Calculated properties

According to transition-state theory on r²SCAN+rVV10, methoxo(methyl)bis(methylcyclopentadienyl)hafnium adsorbed on a full inhibitor layer of aniline (bound by aniline → C6H6N* + ½ H2; 2.7 per nm²) on W(110) (clean surface) (1.48 nm² supercell, gas pressure 10 Pa) (remark: not checked against measurements; with estimated vibrations) has a base-10 logarithm of the equilibrium fractional coverage of the intact adsorbate at 250 °C, without reactions of -6.1.
At the transition-state theory on ωB97M-V//r²SCAN+rVV10 level, trimethylindium adsorbed on a full inhibitor layer of butanethiol (bound by BuSH + OH* → C4H9S* + H2O; 3.3 per nm²), less one molecule per cell, on amorphous HfO2 surface bearing 6.7 OH groups per nm² (1.19 nm² supercell, gas pressure 10 Pa) (remark: not checked against measurements; one patch of a glass that a learned potential made; with estimated vibrations) shows a base-10 logarithm of the equilibrium fractional coverage of the intact adsorbate at 250 °C, without reactions of -3.9.
At the transition-state theory on optB88-vdW//r²SCAN+rVV10 level, the reaction N-H* + RuCp2 → N-Ru(C5H5)* + CpH (RuCp2 = bis(cyclopentadienyl)ruthenium) on TiN(111) surface with 1 ML of NH at the lattice positions of the next N layer (0.93 nm² supercell, gas pressure 10 Pa) (remark: r2SCAN+rVV10 missed its lab check on sticking probabilities) shows an Arrhenius Ea of the reaction from the adsorbed state at 250 °C of 2.84 eV, a base-10 logarithm of the unimolecular rate constant from the adsorbed state in s⁻¹ at 250 °C of -13.7, a log10(k_rev/s⁻¹) at 250 °C of 7.1 and a log10 of the reaction probability per surface collision at 250 °C of -24.5.
At the optB88-vdW//r²SCAN+rVV10 level, trihydrido(trimethylamine)aluminium adsorbed on a full inhibitor layer of (dimethylamino)trimethylsilane (bound by SiMe3(NMe2) + H* → SiC3H9* + C2H7N; 2.8 per nm²), less one molecule per cell, on amorphous SiO2 with 4.1 OH per nm² (1.45 nm² cell) (remark: not checked against measurements; one patch of a glass that a learned potential made; the slab has a lower form) shows a molecular adsorption energy (negative if bound) of -0.83 eV.